1. single Al adatom on the Rh(100) surface: transition-state theory on PBEsol with r2SCAN+rVV10's prefactor (remark: the same calculation in r2SCAN+rVV10 missed its lab check on barriers; the prefactor is assumed, and may be tenfold off) rate per path of the adatom exchange mechanism with a surface-layer atom at 25 °C 2.8e-12 s⁻¹, rate per path of the adatom exchange mechanism with a surface-layer atom at 100 °C 2.3e-07 s⁻¹, rate per path of the adatom exchange mechanism with a surface-layer atom at 250 °C 0.091 s⁻¹, rate per path of the adatom exchange mechanism with a surface-layer atom at 400 °C 120 s⁻¹